DFT-LDA run on HfCl3 (P63/mcm) (remark: doubtful) finished: density of states within about 0.2 eV of the Fermi level = 0.379 states/eV per atom
rVV10 run on Ru3LaSi2 (P6/mmm), using the ThRu3Si2 cell parameters finished: density of states within about 0.2 eV of the Fermi level = 0.907 states/eV per atom
RPBE run on NbTaTiC3 (I4mm), +1.6% (001) biaxial strain finished: density of states within about 0.2 eV of the Fermi level = 0.347 states/eV per atom, energy relative to the unstrained cell = 10.66 meV/atom, mean in-plane stress, positive in tension = 9.921 GPa
SCAN run on Pt2HfBa (Amm2) finished: density of states within about 0.2 eV of the Fermi level = 0.705 states/eV per atom, mean Fermi velocity = 3.295 10⁵ m/s
revTPSS run on Fe2Si (P63/mmc), P = 6 GPa finished: density of states within about 0.2 eV of the Fermi level = 0.826 states/eV per atom, spin polarisation near the Fermi level = -44.61 %, largest spin moment on one atom = 2.081 μB
DFT (PBE) run on GeAs2S2Te2 (I-4m2), using the GeSb2S2Te2 cell parameters finished: density of states within about 0.2 eV of the Fermi level = 0.569 states/eV per atom
DFT (PBE) run on BiNbSe4 (P-6m2), -2.4% biaxial strain in the (0001) plane finished: density of states within about 0.2 eV of the Fermi level = 0.829 states/eV per atom
DFT-LDA run on SnSeTe (P3m1), uniaxial strain ∥ [1-100]: -1.5% finished: density of states within about 0.2 eV of the Fermi level = 0.478 states/eV per atom, mean Fermi velocity = 6.928 10⁵ m/s, energy relative to the unstrained cell = 1.021 meV/atom, uniaxial stress, positive in tension = -0.776 GPa
TPSS run on Ni2Pt3CuFe2 (Pmmm) (remark: not the ground state) finished: density of states within about 0.2 eV of the Fermi level = 0.798 states/eV per atom, spin polarisation near the Fermi level = -53.26 %, largest spin moment on one atom = 3.075 μB
DFT (r2SCAN) run on Ga3Al2N2As3 (R3m) finished: density of states within about 0.2 eV of the Fermi level = 0.077 states/eV per atom
rev-vdW-DF2 run on NbFeS4 (P-6m2) finished: density of states within about 0.2 eV of the Fermi level = 0.704 states/eV per atom, spin polarisation near the Fermi level = -14.58 %, largest spin moment on one atom = 1.393 μB
DFT (PBE) run on Nb (Im-3m) finished: density of states within about 0.2 eV of the Fermi level = 1.548 states/eV per atom, mean Fermi velocity = 5.506 10⁵ m/s
LDA (VWN) run on CuRu2 (I4/mcm) finished: density of states within about 0.2 eV of the Fermi level = 1.094 states/eV per atom
DFT-LDA run on C11b NbSi2 finished: density of states within about 0.2 eV of the Fermi level = 0.319 states/eV per atom, mean Fermi velocity = 6.662 10⁵ m/s
DFT (PBE) run on Ti2Hf2CN3 (Cm), +1.6% equibiaxial strain in (001), other strain components zero finished: density of states within about 0.2 eV of the Fermi level = 0.380 states/eV per atom, energy relative to the unstrained cell = 10.21 meV/atom, mean in-plane stress, positive in tension = 9.155 GPa
PW91 run on Al3TiCo4 (Im-3m), using the Co4Al3Fe cell parameters finished: density of states within about 0.2 eV of the Fermi level = 0.589 states/eV per atom, largest spin moment on one atom = 0.000 μB
rSCAN run on WSi2 (Fm-3m) finished: density of states within about 0.2 eV of the Fermi level = 0.740 states/eV per atom
DFT (PBEsol) run on InAgCu2 (F-43m), using the Li2AgIn cell parameters finished: density of states within about 0.2 eV of the Fermi level = 0.288 states/eV per atom, mean Fermi velocity = 12.32 10⁵ m/s
MS2 run on B2 NiAl (Pm-3m), -3% biaxial strain in the (110) plane, other dimensions held finished: density of states within about 0.2 eV of the Fermi level = 0.388 states/eV per atom, mean Fermi velocity = 7.295 10⁵ m/s, energy relative to the unstrained cell = 28.34 meV/atom, mean in-plane stress, positive in tension = -15.37 GPa
DFT (PBEsol) run on FeZrBa2O6 (Fm-3m) finished: density of states within about 0.2 eV of the Fermi level = 0.395 states/eV per atom, spin polarisation near the Fermi level = -95.71 %, largest spin moment on one atom = 1.630 μB
DFT-LDA run on FeAl3Co4 (P4/mmm), +1% (100) biaxial strain finished: density of states within about 0.2 eV of the Fermi level = 0.411 states/eV per atom, spin polarisation near the Fermi level = 40.82 %, largest spin moment on one atom = 2.832 μB
DFT-LDA run on TaTiSiGe (Pmm2), uniaxial strain ∥ [010]: -2% finished: density of states within about 0.2 eV of the Fermi level = 0.512 states/eV per atom
DFT (PBE) run on Ta (Im-3m) finished: density of states within about 0.2 eV of the Fermi level = 1.304 states/eV per atom, mean Fermi velocity = 6.115 10⁵ m/s
DFT (PBEsol) run on Cu2STe (P3m1) finished: density of states within about 0.2 eV of the Fermi level = 0.693 states/eV per atom
DFT-LDA run on WTa2S6 (Cm), +1% (001) biaxial strain finished: density of states within about 0.2 eV of the Fermi level = 0.543 states/eV per atom
DFT (PBEsol) run on Co6Fe (R-3m), -0.75% (0001) biaxial strain finished: density of states within about 0.2 eV of the Fermi level = 1.130 states/eV per atom, spin polarisation near the Fermi level = -57.16 %, largest spin moment on one atom = 2.156 μB, energy relative to the unstrained cell = 1.711 meV/atom, mean in-plane stress, positive in tension = -3.686 GPa
WC run on ZrNbO4 (P-4m2) finished: density of states within about 0.2 eV of the Fermi level = 0.635 states/eV per atom
DFT-LDA run on Co2FeMn (Imm2) finished: density of states within about 0.2 eV of the Fermi level = 0.769 states/eV per atom, mean Fermi velocity = 3.298 10⁵ m/s, spin polarisation near the Fermi level = 1.43 %, largest spin moment on one atom = 2.995 μB
rev-vdW-DF2 run on NiPt2CoSi2 (R3m), P = 20 GPa finished: density of states within about 0.2 eV of the Fermi level = 0.285 states/eV per atom
rev-vdW-DF2 run on HfWS2Te2 (P-6m2), -3% equibiaxial strain in (0001), other strain components zero finished: density of states within about 0.2 eV of the Fermi level = 0.553 states/eV per atom, energy relative to the unstrained cell = 26.44 meV/atom, mean in-plane stress, positive in tension = -5.856 GPa
PW91 run on CsCl-type RuTi finished: density of states within about 0.2 eV of the Fermi level = 0.274 states/eV per atom
r2SCAN+rVV10 run on SiTa (I-4m2) finished: density of states within about 0.2 eV of the Fermi level = 0.480 states/eV per atom, mean Fermi velocity = 6.859 10⁵ m/s